At the ωB97M-V/C-PCM//B3LYP-D4 level, the aqueous cleavage of the Si-O bond of SiH-O at a corner of the cage Si4O6, whose other corners bear H (a cluster model of hydrogen silsesquioxane) by water (helped by H3PO4) (3 additional explicit water molecules, 1 M etchant, associative mechanism) (remark: this method missed its lab check; the change with temperature is unreliable; a lower path may exist) shows a log₁₀(k_TST/s⁻¹) per bond (80 °C, [etchant] = 1 M) of 1.9 and a log₁₀(k_TST/s⁻¹) per bond (160 °C, [etchant] = 1 M) of 2.2.

At the LC-ωPBE-D3(BJ)/SMD//B3LYP-D4 level, hydrolysis of the Ga–O bond in the Ga2O3 cluster model GaF2(H2O)-OGa(OH)2(H2O) by H2O in aqueous solution (3 extra explicit H2O, pure water, hydrolysis reaction) (remark: this method missed its lab check; the change with temperature is unreliable; the metal has fewer neighbors than in many solids, so may react far more easily than its film; the metal may hold too few waters; ωB97M-V's barriers on metals are below measured ones; forms with a further bridge, which can be much lower, were left out) shows a lg(k/s⁻¹) per bond from Eyring theory in pure H2O at 80 °C of 7.3 and a lg(k/s⁻¹) per bond from Eyring theory in pure H2O at 160 °C of 7.5.

According to LC-ωPBE-D3(BJ)/SMD//B3LYP-D4, the wet-etch reaction in which aqueous F⁻ breaks the Ge-H bond of a Ge(SiH3)3-H cluster modeling SiGe (3 extra explicit H2O, [etchant] = 1 M, direct route, no adduct) (remark: this method missed its lab check; the change with temperature is unreliable; a lower path may exist; ωB97M-V's barriers for Ge and SiGe are far above those from measured etch rates) has a log₁₀(k_TST/s⁻¹) per bond (80 °C, [etchant] = 1 M) of -17.6.

At the DLPNO-CCSD(T)/CBS//B3LYP-D4 plus ωB97M-V/SMD solvation level, the Si–N scission of a water-solvated silicon nitride cluster (Si(NH2)(OH)2-NH2) by HF in combination with the H3O⁺ cation (3 extra explicit H2O, [preassociated etchant] = 1 M, associative mechanism) (remark: this method missed its lab check; the change with temperature is unreliable; ωB97M-V's Si-N barriers are far below those from measured etch rates) shows a decadic logarithm of the Eyring–Polanyi rate per bond in s⁻¹ at 80 °C with the pre-formed etchant complex at 1 mol dm⁻³ of 5.7.

At the LC-ωPBE-D3(BJ)/SMD//B3LYP-D4 level, the Si–N bond-breaking reaction between NH3 and Si(NH2)2F-NHSiH3 (silicon nitride in the cluster approximation) under aqueous conditions (3 additional explicit water molecules, 1 M etchant, associative mechanism) (remark: this method missed its lab check; the change with temperature is unreliable; probably overstates the barrier, as another protonated group would leave first; ωB97M-V's Si-N barriers are far below those from measured etch rates) shows a log₁₀(k_TST/s⁻¹) per bond (80 °C, [etchant] = 1 M) of -0.9.

At the LC-ωPBE-D3(BJ)/SMD//B3LYP-D4 level, the breaking of the Sc-O bond in a cluster model of Sc2O3, ScF2(H2O)-OSc(OH)2(H2O), by HF with H3O⁺ participation in the aqueous phase (reactants plus 3 explicit H2O, preformed etchant complex conc. 1 M, incoming group attaches to the metal first) (remark: this method missed its lab check; the change with temperature is unreliable; the metal has fewer neighbors than in many solids, so may react far more easily than its film; the metal may hold too few waters; ωB97M-V's barriers on metals are below measured ones; forms with a further bridge, which can be much lower, were left out) shows a decadic logarithm of the Eyring–Polanyi rate per bond in s⁻¹ at 80 °C with the pre-formed etchant complex at 1 mol dm⁻³ of 6.3.

According to ωB97M-V/C-PCM//B3LYP-D4, the aqueous cleavage of the In-O bond of InF2(H2O)-OIn(OH)2(H2O) (a cluster model of In2O3) by acid hydrolysis with H3O⁺ (3 further explicit waters, etchant at 1 mol/L, hydrolysis) (remark: this method missed its lab check; the change with temperature is unreliable; the metal has fewer neighbors than in many solids, so may react far more easily than its film; the metal may hold too few waters; ωB97M-V's barriers on metals are below measured ones; forms with a further bridge, which can be much lower, were left out) has a log₁₀(k_TST/s⁻¹) per bond (80 °C, [etchant] = 1 M) of 3.5 and a log₁₀(k_TST/s⁻¹) per bond (160 °C, [etchant] = 1 M) of 5.1.

At the DLPNO-CCSD(T)/CBS//B3LYP-D4 plus ωB97M-V/SMD solvation level, Si-Si bond cleavage in SiH2(OH)-SiH2F (a cluster model of silicon) by OH⁻ in aqueous solution (3 additional explicit water molecules, 1 M etchant, associative mechanism) (remark: this method missed its lab check; the change with temperature is unreliable) shows a log₁₀(k_TST/s⁻¹) per bond (80 °C, [etchant] = 1 M) of 5.2.